DFT (r2SCAN) run on zinc-blende gallium monoarsenide, (Zn_Ga + Be_Ga) complex finished: association energy (isolated defects minus complex) for (Be_Ga-Zn_Ga)[2−] formed from Be_Ga[1−] + Zn_Ga[1−] = -0.28 eV